First-principles data

H interstitial defect near the Al2O3–GaN(0001) interface, 1.3 Å into the GaN from interface 1, the Ga face, (0001), of GaN against Al2O3, bonded to 1 N at charge +1, bonded to 1 Ga at charge -1 by TASK (remark: one site in one model; shallow levels aren't counted; its depth differs with its charge) → equilibrium trap charge state with the Fermi level at Ev of GaN 1 e, stable charge state at the CBM of GaN -1 e